compound & case & method & remark & interlayer shear mode (SM) frequency for rigid layers [cm⁻¹] & rigid-layer LBM frequency [cm⁻¹] \\
\hline
bilayer of GaSe-type GaInTe2 (Te-In-Ga-Te from the bottom) on GaSe-type GaInTe2 (Te-Ga-In-Te from the bottom) in AbbA CbbC stacking & bottom-up stacking notation, uppercase anions & rev-vdW-DF2 & not checked against measurements & 12.9 & 20.1 \\
parallel bilayer of Sb2Te3 in AbCaB CaBcA stacking & bottom-up stacking notation, uppercase anions & optB86b-vdW & not checked against measurements & 17.0 & 21.2 \\